First-principles data

Crystal & Symmetry & Theory & CIE L* & CIELAB red-green coordinate a* & b* & Metric chroma C*$_{ab}$ \\
\hline
Hf2Be17 & P63/mmc & r2SCAN & 76 & 2 & -2 & 3 \\
L12 FePd3 & Pm-3m & r2SCAN & 86 & 0.00 & 2 & 2 \\
MnCoAs & P$\bar{6}$2m, hexagonal & r2SCAN & 77 & 0.00 & 0.00 & 1 \\
Mg$_4$PdAg$_5$ & C2/m, monoclinic & r2SCAN & 88 & 10 & 7 & 12 \\
SrSn & Cmcm, orthorhombic & r2SCAN & 74 & -4 & 5 & 6 \\
CaRhPd$_2$Ga$_4$ & R$\bar{3}$m, rhombohedral & r2SCAN & 78 & -3 & 14 & 14 \\
WNiP$_2$ & P6$_3$/mmc, hexagonal & r2SCAN & 74 & 1 & -3 & 3 \\
Au10Zn2Bi & Fmmm & r2SCAN & 81 & 2 & 3 & 4 \\
Mg$_2$Rh$_2$Ge$_3$ & C2/m, monoclinic & r2SCAN & 74 & -1 & 3 & 3 \\
La2Ni4CuB4 & C2/m & r2SCAN & 75 & 2 & 2 & 3 \\
CuTa$_4$Se$_8$ & P6$_3$/mmc, hexagonal & r2SCAN & 63 & 0.00 & -5 & 5 \\
ScAl$_8$ & I4/mmm, tetragonal & r2SCAN & 91 & -1 & 1 & 1 \\
WSb2S & C2/m & r2SCAN & 73 & 1 & 0.00 & 1 \\
Au$_7$Sb & C2/m, monoclinic & r2SCAN & 86 & 1 & 7 & 7 \\
La$_2$Cu$_7$In$_3$ & P2/m, monoclinic & r2SCAN & 79 & 0.00 & 5 & 5 \\
Mg3Ir4Al7 & C2/m & r2SCAN & 71 & 1 & 2 & 3 \\
Ca3Rh8B6 & Fmmm & r2SCAN & 74 & 0.00 & 2 & 2 \\
Nb$_2$CAs MAX phase & P6$_3$/mmc, hexagonal & r2SCAN & 77 & 1 & 6 & 7 \\
Mg3TiIr2 & Fd-3m & r2SCAN & 79 & -1 & -6 & 6 \\
NdZn$_{11}$ & I4$_1$/amd, tetragonal & r2SCAN & 86 & -2 & -2 & 3 \\
Pd$_2$Ag$_6$Au & P4$_2$/mnm, tetragonal & r2SCAN & 80 & 1 & 5 & 5 \\
Au$_2$P$_2$S$_6$ & C2/m, monoclinic & r2SCAN+rVV10 & 54 & -2 & 1 & 2 \\
La$_4$AsTe$_3$ & Cmmm, orthorhombic & r2SCAN+rVV10 & 51 & -7 & -6 & 9 \\
CaLa2Sn & P4/mmm & r2SCAN & 77 & 1 & 4 & 4 \\